{"compound": "scandium copper indium oxide ScCu2InO4", "space_group": "P-3m1", "system": "-3% (0001) biaxial strain", "method": "PET-OMAD-S+D3(BJ) (machine-learned potential)", "energy relative to the unstrained cell [meV/atom]": 15.96, "mean in-plane stress, positive in tension [GPa]": -6.908}
{"compound": "ZnSiN2", "space_group": "R-3m", "system": "-3% (0001) biaxial strain", "method": "PBEsol", "energy relative to the unstrained cell [meV/atom]": 32.91, "mean in-plane stress, positive in tension [GPa]": -21.88}
{"compound": "In4Te2SeS", "space_group": "P3m1", "system": "+1.5% (0001) biaxial strain", "method": "PBE+D3(BJ)", "energy relative to the unstrained cell [meV/atom]": 2.684, "mean in-plane stress, positive in tension [GPa]": 0.906}
{"compound": "LiSbO3", "space_group": "R-3", "system": "-4.5% (11-20) biaxial strain", "method": "PBE", "energy relative to the unstrained cell [meV/atom]": 22.85, "mean in-plane stress, positive in tension [GPa]": -7.255}
{"compound": "zirconium sulfide ZrS2", "system": "isolated sheet, εxx = +1.5%, other strain components zero, x ∥ shortest lattice vector", "method": "r2SCAN", "energy relative to the unstrained cell [meV/atom]": 2.102, "uniaxial stress, positive in tension [N/m]": 1.183}
{"compound": "In5GaPAs5", "space_group": "P3m1", "system": "(0001)-plane biaxial strain: +1.5%, cell clamped out of plane", "method": "PBEsol", "energy relative to the unstrained cell [meV/atom]": 5.056, "mean in-plane stress, positive in tension [GPa]": 1.981}
{"compound": "Ti2CN", "space_group": "P4/mmm", "system": "under uniaxial strain of +1% in the [100] direction", "method": "PET-OMat-S (machine-learned potential)", "energy relative to the unstrained cell [meV/atom]": 1.256, "uniaxial stress, positive in tension [GPa]": 4.068}
{"compound": "In4P3N", "space_group": "P-43m", "system": "-1.6% (001) biaxial strain", "method": "GFN1-xTB (tight binding)", "energy relative to the unstrained cell [meV/atom]": 3.161, "mean in-plane stress, positive in tension [GPa]": -1.317}
{"compound": "Ge11Si", "space_group": "Cm", "system": "+0.5% (010) biaxial strain", "method": "Tersoff (force field)", "energy relative to the unstrained cell [meV/atom]": 0.648, "mean in-plane stress, positive in tension [GPa]": 0.900}
{"compound": "γ-LiAlO2", "system": "+1% (001) biaxial strain", "method": "rigid-ion Morse (force field)", "energy relative to the unstrained cell [meV/atom]": 0.686, "mean in-plane stress, positive in tension [GPa]": 1.115}
{"compound": "Ti2NbVO8", "space_group": "Cm", "system": "+2% biaxial strain in the (001) plane, other dimensions held", "method": "PET-OMat-S+D3(BJ) (machine-learned potential)", "energy relative to the unstrained cell [meV/atom]": 12.31, "mean in-plane stress, positive in tension [GPa]": 7.391}
{"compound": "SnPb3Se4", "space_group": "Cmmm", "system": "+1.5% biaxial strain in the (001) plane, other dimensions held", "method": "GFN1-xTB (tight binding)", "energy relative to the unstrained cell [meV/atom]": 7.716, "mean in-plane stress, positive in tension [GPa]": 3.196}
{"compound": "zinc-blende BP", "space_group": "F-43m", "system": "-3% biaxial strain in the (001) plane", "method": "PBEsol", "energy relative to the unstrained cell [meV/atom]": 27.04, "mean in-plane stress, positive in tension [GPa]": -12.97}
{"compound": "TaNbN", "space_group": "Cm", "system": "-0.8% biaxial strain in the (001) plane", "method": "MACE-MPA-0 (machine-learned potential)", "energy relative to the unstrained cell [meV/atom]": 1.993, "mean in-plane stress, positive in tension [GPa]": -2.922}
{"compound": "In3PAs2", "space_group": "P3m1", "system": "under uniaxial strain of -2% in the [0001] direction", "method": "PBE", "energy relative to the unstrained cell [meV/atom]": 3.015, "uniaxial stress, positive in tension [GPa]": -1.657}
{"compound": "Fe3Co3PtNi5 intermetallic", "space_group": "Pm", "system": "under uniaxial strain of -2.4% in the [001] direction", "method": "EAM (force field)", "energy relative to the unstrained cell [meV/atom]": 1.864, "uniaxial stress, positive in tension [GPa]": -1.913}
{"compound": "manganese nickel phosphide MnNiP", "space_group": "P-62m", "system": "(11-20)-plane biaxial strain: +1.6%, cell clamped out of plane", "method": "PET-OMat-S (machine-learned potential)", "energy relative to the unstrained cell [meV/atom]": 5.411, "mean in-plane stress, positive in tension [GPa]": 4.455}
{"compound": "zirconium nitride ZrN", "space_group": "P63/mmc", "system": "under uniaxial strain of -0.75% in the [11-20] direction", "method": "CHGNet 0.3.0 (machine-learned potential)", "energy relative to the unstrained cell [meV/atom]": 0.338, "uniaxial stress, positive in tension [GPa]": -1.137}
{"compound": "fluorite-type SrCl2", "system": "+1% (001) biaxial strain", "method": "CHGNet 0.3.0 (machine-learned potential)", "energy relative to the unstrained cell [meV/atom]": 1.143, "mean in-plane stress, positive in tension [GPa]": 0.613}
{"compound": "ordered Ga0.5Al0.5Sb", "space_group": "P-4m2", "system": "uniaxial [110] strain of +3%, laterally clamped", "method": "PET-OMat-S (machine-learned potential)", "energy relative to the unstrained cell [meV/atom]": 6.171, "uniaxial stress, positive in tension [GPa]": 2.091}
{"compound": "W2As3", "space_group": "C2/m", "system": "+1.6% uniaxial strain along [100], other dimensions held", "method": "PET-OMat-S (machine-learned potential)", "energy relative to the unstrained cell [meV/atom]": 3.082, "uniaxial stress, positive in tension [GPa]": 3.427}
{"compound": "SnSi11", "space_group": "C222", "system": "+0.8% biaxial strain in the (001) plane", "method": "PBEsol", "remark": "doubtful", "energy relative to the unstrained cell [meV/atom]": 1.523}
{"compound": "gallium selenide GaSe", "system": "isolated sheet, isotropic in-plane strain of +1.2%", "method": "r2SCAN", "energy relative to the unstrained cell [meV/atom]": 2.472, "mean in-plane stress, positive in tension [N/m]": 1.188}
{"compound": "GeSi5", "space_group": "I-4m2", "system": "-1% (110) biaxial strain", "method": "Tersoff (force field)", "energy relative to the unstrained cell [meV/atom]": 1.854, "mean in-plane stress, positive in tension [GPa]": -1.464}
{"compound": "Mg4As2O9", "space_group": "P-3c1", "system": "-2.4% biaxial strain in the (0001) plane", "method": "r2SCAN", "remark": "doubtful: it includes the strain energy of another functional's geometry", "energy relative to the unstrained cell [meV/atom]": -0.932}
{"compound": "Pb4SnSe5", "space_group": "I4/mmm", "system": "+2% biaxial strain in the (001) plane, other dimensions held", "method": "PBE", "energy relative to the unstrained cell [meV/atom]": 8.700, "mean in-plane stress, positive in tension [GPa]": 2.247}
{"compound": "ordered Mg0.5Zn0.5O", "space_group": "P3m1", "system": "under uniaxial strain of +3% in the [11-20] direction", "method": "rigid-ion Morse (force field)", "energy relative to the unstrained cell [meV/atom]": 2.703, "uniaxial stress, positive in tension [GPa]": 2.347}
{"compound": "indium gallium arsenide In2GaAs3", "space_group": "P63mc", "system": "+0.5% (0001) biaxial strain", "method": "PBEsol+D3(BJ)", "energy relative to the unstrained cell [meV/atom]": 0.414, "mean in-plane stress, positive in tension [GPa]": 0.662}
{"compound": "indium gallium aluminum nitride In6GaAlN8", "space_group": "P3m1", "system": "under uniaxial strain of -1.5% in the [0001] direction", "method": "GFN1-xTB (tight binding)", "energy relative to the unstrained cell [meV/atom]": 1.337, "uniaxial stress, positive in tension [GPa]": -1.763}
{"compound": "Bi4O4Cl3Br", "space_group": "Amm2", "system": "-3% (001) biaxial strain", "method": "PBE+D3(BJ)", "energy relative to the unstrained cell [meV/atom]": 17.52, "mean in-plane stress, positive in tension [GPa]": -4.905}
{"compound": "PdSeO4", "space_group": "C2/c", "system": "sheared by +1.2% between the [100] and [010] axes", "method": "PET-OMat-S (machine-learned potential)", "energy relative to the unstrained cell [meV/atom]": 0.172, "shear stress [GPa]": 0.267}
{"compound": "Zn4S3Se", "space_group": "Pm", "system": "+1.5% uniaxial strain along [001], other dimensions held", "method": "PET-OMat-S (machine-learned potential)", "energy relative to the unstrained cell [meV/atom]": 1.529, "uniaxial stress, positive in tension [GPa]": 1.560}